DFT results

Calculations on chromium vanadate (space group I41md, No. 109) with PBE+U yield a mass density of 4.57 g/cm^3. With r2SCAN+rVV10, we obtain for Ga27CsGe25Te26 (space group R3, No. 146) an atomic volume of 31.1 Å³ per atom. Calculations on Zr2H3 (space group Ia-3d) with DFT (PBEsol) yield a calculated band-gap energy of 0.00 eV. With HSE06+D3, we obtain for nitrosyl bromide (space group Cm, No. 8) a net spin moment of 0.00 μ_B/atom. Calculations on ordered Ba0.5Ca0.5B2O4 (space group P2, No. 3) with HSE06 hybrid DFT yield a calculated band-gap energy of 6.43 eV. With DFT (PBE), we obtain for beta-cesium chromium triiodide a mass density of 4.45 g/cm^3 and an E_coh of 2.57 eV per atom. Calculations on Y4BiO4I (space group P4/mmm) with r2SCAN+rVV10 yield a mass density of 6.43 g/cm^3, an E_coh of 6.34 eV per atom and a Fermi-level density of states of 0.18 per eV per atom. With r2SCAN meta-GGA, we obtain for GeClF3 (space group R3m, No. 160) a net spin moment of 0.00 μ_B/atom. With r2SCAN meta-GGA, we obtain for CaCo4Be2B2 (calcium cobalt beryllium boride) (space group P-4, No. 81) a formation enthalpy of -0.14 eV per atom. With r2SCAN meta-GGA, we obtain for Ba2Ac3As4 (barium actinium arsenide) (space group C2/m, No. 12) a formation enthalpy of -1.52 eV per atom. With r2SCAN+D4, we obtain for SeOBrCl (space group P-1) a formation enthalpy of -0.46 eV per atom. With r2SCAN meta-GGA, we obtain for K3FeAs2 (potassium iron arsenide) (space group Ibam, No. 72) a net spin moment of 0.00 μ_B/atom. Calculations on MnCrSbO6 (space group P42nm) with r2SCAN+U yield a net spin moment of 0.00 μ_B/atom. Calculations on GdY3S3 (gadolinium yttrium sulfide) (space group Pm-3m, No. 221) with r2SCAN meta-GGA yield a net spin moment of 0.00 μ_B/atom. With r2SCAN meta-GGA, we obtain for RbVO2 (rubidium vanadium oxide) (space group I-42d, No. 122) a maximum local moment m_max of 1.46 μ_B, a magnetic polarization J of 0.35 T and a FM stabilisation energy against the most favourable competing order of 13 meV per magnetic atom. Calculations on KTb2NiO5 (potassium terbium nickel oxide) (space group Pnma, No. 62) (double counting: following, kelvin: 600) with PBEsol+DMFT at 600 K, paramagnetic (remark: 4f levels left out; 4f moments left out) yield a DMFT band gap in the paramagnetic phase of 0.5 eV, a maximum single-axis long-lived local moment of the paramagnetic phase from DMFT of 1.0 μ_B and a max. local √⟨m_z²⟩ (DMFT) of 1.34 μ_B.